First-principles data

At the r2SCAN+rVV10 level, the reaction Ga* + F* + HI(g) → GaI* + HF(g) at a top Ga atom (originally bonded to 3 N and 3 F) on GaN(0001), with three F for every four top Ga atoms (1.40 nm² cell) (remark: not checked against measurements; the polar slab has an unscreened field) shows a reaction energy of ligand uptake of -0.87 eV.
At the ωB97M-V//r2SCAN+rVV10 level, the reaction Al(CH3COO)2* + F* + CH3COOH(g) → Al(CH3COO)3* + HF(g) at a top Al atom (originally bonded to 3 F and 3 O) on (0001) surface of fluorinated α-Al2O3, 10.2 F atoms/nm² (rebuilt surface, 1.37 nm² simulation cell) (remark: not checked against measurements; the surface has many rebuilt forms, and lower ones may exist) shows a reaction energy of ligand uptake of 0.07 eV.
At the HSE06-D3(BJ)//r2SCAN+rVV10 level, the reaction Cd* + F* + Hacac(g) → Cd(acac)* + HF(g) at a top Cd atom (originally bonded to 7 F) on CdF2 (111) (A = 1.50 nm² per surface cell) (remark: not checked against measurements) shows a reaction energy of ligand uptake of -0.09 eV.
At the r2SCAN+rVV10 level, the reaction Ca* + F* + SiH4(g) → CaH* + SiH3F(g) at a top Ca atom (originally bonded to 7 F) on CaF2 (111) (A = 1.52 nm² per surface cell) (remark: not checked against measurements) shows a reaction energy of ligand uptake of 1.38 eV.
According to rev-vdW-DF2//r2SCAN+rVV10, the reaction Hf(NMe2)3* + F* + HNMe2(g) → Hf(NMe2)4* + HF(g) at a top Hf atom (originally bonded to 6 F; already out on the surface, 6.3 Å from its lattice site) on fluorinated (-111) surface of monoclinic HfO2 with 18.3 F atoms per nm² (rebuilt surface, 1.31 nm² simulation cell) (remark: not checked against measurements; includes a rearrangement of the surface; the surface has many rebuilt forms, and lower ones may exist; the surface is metastable, as it has a lower form) has a reaction energy of ligand uptake of 0.98 eV.
At the ωB97M-V//r2SCAN+rVV10 level, the reaction Sr(CH3COO)* + F* + CH3COOH(g) → Sr(CH3COO)2* + HF(g) at a top Sr atom (originally bonded to 7 F) on SrF2 (111) (A = 1.29 nm² per surface cell) (remark: not checked against measurements) shows a reaction energy of ligand uptake of 0.04 eV.
At the ωB97M-V//r2SCAN+rVV10 level, the reaction AlBr2* + F* + HBr(g) → AlBr3* + HF(g) at a top Al atom (originally bonded to 5 F) on (11-20) face of alpha-AlF3 (A = 1.39 nm² per surface cell) (remark: not checked against measurements; a state may be metastable) shows a reaction energy of ligand uptake of 0.58 eV.
At the HSE06-D3(BJ)//r2SCAN+rVV10 level, the reaction Zr(OH)3* + F* + H2O(g) → Zr(OH)4* + HF(g) at the added Zr atom (originally bonded to 6 F) on (100) surface of β-ZrF4 with one ZrF4 unit added (A = 1.54 nm² per surface cell) (remark: not checked against measurements) shows a reaction energy of ligand uptake of 0.26 eV.
At the RPBE//r2SCAN+rVV10 level, the reaction W(CO)5* + CO(g) → W(CO)6* at the added W atom (originally bonded to 4 W) on W(110) carrying one adatom (A = 1.77 nm² per surface cell) (remark: not checked against measurements; a state may be metastable) shows a reaction energy of ligand uptake of -0.58 eV.
According to r2SCAN+rVV10, the reaction Mn* + CH3CN(g) → Mn(CH3CN)* at a top Mn atom (originally bonded to 5 Cl) on MnCl2 (10-14) (A = 1.58 nm² per surface cell) (remark: not checked against measurements) has a reaction energy of ligand uptake of -0.88 eV.
At the HSE06-D3(BJ)//r2SCAN+rVV10 level, the reaction Zn* + F* + CH3OH(g) → Zn(OCH3)* + HF(g) at the added Zn atom (originally bonded to 5 F) on ZnF2(110) with one added ZnF2 unit (1.65 nm² cell) (remark: not checked against measurements) shows a reaction energy of ligand uptake of 0.08 eV.
According to RPBE//r2SCAN+rVV10, the reaction Y* + CO(g) → Y(CO)* at a top Y atom (originally bonded to 8 F) on YF3 (010) (A = 1.66 nm² per surface cell) (remark: not checked against measurements) has a reaction energy of ligand uptake of -0.03 eV.
At the ωB97M-V//r2SCAN+rVV10 level, the reaction Hf(CF3COO)2* + Cl* + CF3COOH(g) → Hf(CF3COO)3* + HCl(g) at a top Hf atom (originally bonded to 4 O and 3 Cl) on Cl-terminated (-111) surface of monoclinic HfO2 with 9.2 Cl atoms per nm² (A = 1.31 nm² per surface cell) (remark: not checked against measurements; includes the strain of a crowded layer; may include a rearrangement of the surface) shows a reaction energy of ligand uptake of -0.68 eV.
According to HSE06-D3(BJ)//r2SCAN+rVV10, the reaction Si* + Hacac(g) → Si(acac)* + H* (on O) at a top Si atom (originally bonded to 4 O) on a-SiO2 with 1.4 free OH/nm² (A = 1.45 nm² per surface cell) (remark: not checked against measurements; another Si also takes a fifth neighbour, which the equation doesn't show; one patch of a glass that a learned potential made; the site is in a strained three-membered ring; the surface is metastable, as it has a lower form) has a reaction energy of ligand uptake of -2.21 eV.
According to HSE06-D3(BJ)//r2SCAN+rVV10, the reaction Zr(OH)* + F* + H2O(g) → Zr(OH)2* + HF(g) at a top Zr atom (originally bonded to 6 F) on β-ZrF4 (100) surface (A = 1.54 nm² per surface cell) (remark: not checked against measurements) has a reaction energy of ligand uptake of 0.28 eV.
At the HSE06-D3(BJ)//r2SCAN+rVV10 level, the reaction Co* + F* + SiCl4(g) → CoCl* + SiFCl3(g) at a top Co atom (originally bonded to 5 F) on CoF2(110) (1.25 nm² cell) (remark: not checked against measurements) shows a reaction energy of ligand uptake of -0.91 eV.